HSE06 + SOC gives the ZnO/Mg0.125Zn0.875O heterojunction (substrate: ZnO(10−10)) a conduction band offset (Mg0.125Zn0.875O relative to ZnO) of 0.159 eV, a calculated E_g(ZnO) of 2.47 eV and a calculated E_g(Mg0.125Zn0.875O) of 2.73 eV. HSE06 + SOC gives the Al0.25Ga0.75As0.375P0.625/Al0.875Ga0.125As heterojunction (substrate: GaAs(001)) a conduction band offset (Al0.875Ga0.125As relative to Al0.25Ga0.75As0.375P0.625) of -0.00117 eV, a valence band offset (Al0.25Ga0.75As0.375P0.625 relative to Al0.875Ga0.125As) of 0.190 eV, a calculated E_g(Al0.25Ga0.75As0.375P0.625) of 1.78 eV and a calculated E_g(Al0.875Ga0.125As) of 1.96 eV. r²SCAN+rVV10 with HSE06 band edges predicts that cubic SiGe(110)/perovskite GdScO3(100) (remark: 4f levels left out) has a valence band offset (SiGe relative to GdScO3) of 3.72 eV and a conduction band offset (SiGe relative to GdScO3) of -1.55 eV. DFT (r2SCAN) predicts that Th2Ge (space group I4/mcm) has a calculated band-gap energy of 0.0 eV.